Simulation summary

Crystal  Space group  Case  Functional  Remark  Result
bare Co(0001)  -  intact adsorbed WCl5, coverage 1.19 per nm²  r2SCAN on r2SCAN+rVV10 geometries  -  post-adsorption work function φ 5.42 eV
α-Ga2O3  -  substitutional B impurity at the Ga site, net charge +4, off-centre B in the optimised geometry  PBEsol  -  shortest B–O distance among the neighbors of B and of its initial site 1.41 Å; distance r(B–O) to the 2nd nearest of the O atoms adjacent to B or to its site before relaxation 1.46 Å; distance r(B–O) to the 3rd nearest of the O atoms adjacent to B or to its site before relaxation 1.47 Å; B–O distance (4th nearest O among the neighbors of B and of its original site) 1.64 Å; B–O distance (5th nearest O among the neighbors of B and of its original site) 2.44 Å; shortest B–Ga distance among the neighbors of B and of its initial site 2.44 Å
HfZrO4  Pc  W on Hf's site next to a vacancy of O, polar orthorhombic phase, Hf and Zr in alternate (001) planes, charge -2, on the O site with 2 Zr at 2.04 to 2.16 Å and 1 Hf at 2.13 Å, atom: Zr with 6 O at 2.19 to 2.50 Å and 1 W at 2.70 Å, 1.8 Å from the defect  r²SCAN  -  ground-state Bader charge of Zr 2.17 e; Zr Bader charge variation ΔQ with respect to the perfect lattice -0.50 e
elementary step HCOOH* → CHOH* + O* on F-covered Rh(111) with 9.9 preadsorbed F atoms per nm²  -  in-plane cell area 1.01 nm²  RPBE//rev-vdW-DF2  the barrier may be too high, as the path starts above the reactants' lowest state; only an estimate, as no saddle converged  energy barrier for the surface reaction from the adsorbed initial state 3.07 eV; reverse barrier height, Eb,rev, from products at infinite separation on the surface 1.80 eV; transition-state level on the energy profile, with the gas-phase reactant as zero 2.50 eV
α-cristobalite SiO2(101) with a single-silanol density of 4.9 nm⁻²  -  band of the Si-O stretch of O bonded to Mo and Si (mixed with the Mo-O stretch of O bonded to Mo and Si; one mode per cell) at the reacting site before the step O-MoCl3(OH)* + H2O → O-MoCl2(OH)2* + HCl (earlier: MoCl5 binds at O-H and loses Cl as HCl, then H2O replaces the grafted group's Cl with OH, releasing HCl), in-plane cell area of 1.6 nm²  rev-vdW-DF2  not checked against measurements  infrared band strength per cell for out-of-plane polarisation 370 km/mol
B-Nb2O5  -  W interstitial  DD-RSH-CAM  a lower state may be missing; spin-orbit coupling matters here, and is left out; less sure for a partly filled d or f shell; an unsure finite-size correction; the guest may have taken a host atom's site; this method missed its lab check  (6+/5+) charge transition level above the VBM 3.12 eV; (6+/5+) charge transition level below the CBM 1.70 eV
N-decorated V_O near the interface between amorphous SiO2 and monolayer MoS2  -  in the amorphous SiO2, 1.8 Å away from interface 1  HISS  one site in one model; includes a wider rearrangement of the stack; not checked against measurements  binding energy (positive if bound) relative to a free N atom, Fermi level at the VBM of monolayer MoS2 4.57 eV
alpha-Al2O3  -  substitutional vanadium impurity at the Al site, spin magnetic moments of 0 and 1 μB in charge states +2 and +1, respectively  HISS + one-dimensional multiphonon theory with HSE06 coupling  such values missed their lab check badly, and real capture can be far faster  direct multiphonon hole capture cross-section at 300 K, charge state +1 3.6e-19 cm²
N dangling bond (backed by two Si) near the interface of Si3N4 on GaN(1-100)  -  3.1 Å into the amorphous Si3N4 from interface 1, total charge 0, reaction: N• + H2 → N-H + H  r2SCAN + harmonic transition-state theory  one path at one site in one model; only H's modes are counted, with one too many at the saddle; no tunnelling; not checked against measurements  forward H/D kinetic isotope effect at 125 °C 1.3; forward H/D kinetic isotope effect at 400 °C 1.2; KIE (kH/kD) of the reverse reaction at 125 °C 0.9; KIE (kH/kD) of the reverse reaction at 400 °C 0.9
gaseous Fe(CO)3(PF3)  -  name: tricarbonyl(trifluorophosphine)iron  ωB97X-D3(BJ)  a ground state's spin is unsure  zero-point energy correction 0.955 eV
(10-14) NiCl2  -  ligand transfer Cl* + Zn(C2H5)2 → C2H5* + ZnCl(C2H5), which hands C2H5 to a top Ni atom (originally bonded to 5 Cl), surface area of 1.44 nm² per cell  RPBE//r2SCAN+rVV10  r2SCAN+rVV10 missed its lab check on barriers; a lower path may exist; a spin crossing wasn't calculated; its electronic state is in doubt; the saddle may be that of another motion  Ea,rev (from the adsorbed products) 0.38 eV
amorphous In-Ga-Zn oxide (In:Ga:Zn = 2:1:3)  -  metal with a share of the trapped electrons at interstitial H (charge -1; with two electrons trapped on metals)  LAK ΔSCF on r2SCAN geometries  not checked against measurements; a learned potential made the glass; without the cell's charged background, about 0.2 eV higher per unit of positive charge; some sites may ionize in a larger cell; some sites aren't minima in HSE06; most sites include a lasting rearrangement of the glass; most sites are probably less stable than at charge +1  In 3d core-level shift (CLS) averaged over 29 In sites and referenced to the mean In binding energy in the defect-free film -0.44 eV; min. ΔBE(In 3d) (29 In sites, vs. mean In BE of the defect-free film) -1.07 eV; shift in In 3d core-electron binding energy (ΔCEBE) from the In average of the film without defects, maximum of 29 indium sites 0.16 eV; In 3d BE shift vs. the defect-free film's In mean (average of the 6 sites with 3 O as bonded neighbors) -0.34 eV; In 3d BE shift vs. the defect-free film's In mean (average of the 15 sites with 4 O as bonded neighbors) -0.33 eV; In 3d BE shift vs. the defect-free film's In mean (average of the 7 sites with 5 O as bonded neighbors) -0.73 eV
non-centrosymmetric orthorhombic Pca21 HfO2 with S on 6.25% of the anion positions  -  stress-free conditions, Hf32O60S4 computational cell, concerted polarization reversal of the whole cell via the tetragonal state  LDA  the same calculation in r2SCAN+rVV10 missed its lab check; the tetragonal structure is distorted; real films switch at far lower fields  intrinsic coercive field from the maximum slope of the switching path, forward 25.9 MV/cm; Ec,int from the path's maximum slope, backward direction 26.5 MV/cm
bare InP(110)  -  surface In atom (bonded to 3 P, and to O of the adsorbate; 0.2 Å below the adsorbate-free surface's top heavy atom) beside the adsorbed product of the step H2O → OH* + H* (H2O dissociates at a bond to H), coverage 0.68 per nm²  PBEsol ΔSCF on r2SCAN+rVV10 geometries  its lab check passed, but had no case like this; the product may have lower forms  In 3d5/2 binding energy shift relative to the substrate peak -0.30 eV
bare Cu2O(111)  -  reaction WF6 → WF5* + F* (dissociative adsorption), 1.24 nm² cell  r2SCAN+rVV10  other bonds change too; charges from the smooth valence density  effective Bader charge at the TS geometry of the Cu atom taking part in the reaction 0.63 e; effective Bader charge at the TS geometry of the O atom taking part in the reaction -1.08 e; effective Bader charge at the TS geometry of the W atom taking part in the reaction 3.27 e; effective Bader charge at the TS geometry of the F atom taking part in the reaction -0.69 e
layered hexagonal (held flat) ZnS with Mg on 16.7% of the cation sites  -  stress-free, one quasi-random Zn40Mg8S48 cell  r²SCAN  not checked against measurements  cell parameter a 3.995 Å; lattice constant c 5.823 Å